DFT results

Calculations on cubic perovskite ThBaO3 with r2SCAN, without spin-orbit coupling, over all directions yield a mean electron mass of 0.62 m_e. Calculations on calcium praseodymium chromium oxide (CaPrCrO4) (Cmc2_1) with r2SCAN+rVV10 yield a mean electron mass of 0.83 m_e. With r2SCAN, without spin-orbit coupling, over all directions, we obtain for cubic perovskite SrSiO3 a mean electron mass of 0.34 m_e. Calculations on kesterite ZnAg2GeS4 (I-4) with r2SCAN, without spin-orbit coupling, over all directions yield a mean electron mass of 0.20 m_e. With HSE06 with spin-orbit coupling where it matters, over all directions, we obtain for rock-salt BaO (Fm-3m) a mean electron mass of 0.50 m_e. As measured, BaO (phase not stated) has an electron mass of 0.86 m_e (500 to 700 K, polaron, Hall mobility). Calculations on barium yttrium oxide (Ba2Y2O5) (C2/m) (carriers: electrons) with HSE06 with spin-orbit coupling where it matters, over all directions yield a mean electron mass of 0.71 m_e. With r2SCAN, without spin-orbit coupling, over all directions, we obtain for PbCu2SiS4 (P3221) a mean electron mass of 0.97 m_e. Calculations on InMg2PN4 (Pmn2_1) with r²SCAN yield a mean electron mass of 0.31 m_e. With r2SCAN+rVV10, we obtain for ScAlCO (R-3m) a mean electron mass of 0.51 m_e. Calculations on strontium aluminum oxide (SrAl4O7) (C2/c) with r2SCAN+rVV10 yield a mean electron mass of 0.44 m_e. Calculations on double perovskite Ba2YSbO6 (Fm-3m) with HSE06 with spin-orbit coupling where it matters, over all directions yield a mean electron mass of 0.41 m_e. With HSE06 with spin-orbit coupling where it matters, over all directions, we obtain for barium titanium niobium oxide (Ba8Ti3Nb4O24) (P-3m1) (carriers: electrons) a mean electron mass of 1.60 m_e. With HSE06 with spin-orbit coupling where it matters, over all directions, we obtain for HoScB2O6 (R-3) (remark: without spin-orbit coupling) a mean electron mass of 1.70 m_e. With HSE06 with spin-orbit coupling where it matters, over all directions, we obtain for lanthanum rhenium oxide (La2ReO5) (I4/m) a mean electron mass of 1.69 m_e. With r2SCAN, without spin-orbit coupling, over all directions, we obtain for ScInS3 (I41/amd) a mean electron mass of 0.67 m_e. With r2SCAN+rVV10, without spin-orbit coupling, over all directions, we obtain for ordered Cd0.5Zn0.5Te0.75Se0.25 (C2) a mean electron mass of 0.11 m_e. Calculations on Mg2Ga2O5 (R3m) with HSE06 with spin-orbit coupling where it matters, over all directions yield a mean electron mass of 0.30 m_e. With r2SCAN, without spin-orbit coupling, over all directions, we obtain for AlCdAsSe (Pca2_1) a mean electron mass of 0.14 m_e. With r²SCAN, we obtain for terbium silver selenide (TbAgSe2) (I4_1md) a mean electron mass of 0.23 m_e. Calculations on platinum gallium oxide (PtGaO4) (I4_1md) with HSE06 with spin-orbit coupling where it matters, over all directions (remark: without spin-orbit coupling) yield a mean electron mass of 1.19 m_e. With r²SCAN, we obtain for Nd2O2Se (P-3m1) a mean electron mass of 0.63 m_e. With r2SCAN, over all directions, we obtain for ZrGeTe4 (Cmc2_1) a mean electron mass of 0.39 m_e. With r2SCAN+rVV10, without spin-orbit coupling, over all directions, we obtain for AlZnAsS (Pmn2_1) a mean electron mass of 0.35 m_e. With r2SCAN+rVV10, without spin-orbit coupling, over all directions, we obtain for MgTiN2 (R-3m) a mean electron mass of 0.48 m_e. Calculations on thulium phosphide (TmP5) (P2_1/m) with r2SCAN+rVV10, without spin-orbit coupling, over all directions yield a mean electron mass of 0.47 m_e. With r²SCAN, we obtain for InMg2AsN4 (Pmn2_1) a mean electron mass of 0.23 m_e. Calculations on GdMnO3 (Pnma) with r2SCAN+U+rVV10, without spin-orbit coupling, over all directions yield a mean electron mass of 1.43 m_e. Calculations on strontium cadmium oxide (SrCdO2) (Pnma) (carriers: electrons) with HSE06 with spin-orbit coupling where it matters, over all directions yield a mean electron mass of 0.32 m_e. Calculations on Sn6GeO8 (F-43m) with HSE06 with spin-orbit coupling where it matters, over all directions yield a mean electron mass of 0.49 m_e. Calculations on Ga4Al2O9 (P-3c1) with HSE06 with spin-orbit coupling where it matters, over all directions yield a mean electron mass of 0.32 m_e. With HSE06 with spin-orbit coupling where it matters, over all directions, we obtain for GaTa3O9 (Pmma) a mean electron mass of 0.91 m_e. Calculations on CdGeN2 (Pna2_1) with r2SCAN, without spin-orbit coupling, over all directions yield a mean electron mass of 0.16 m_e.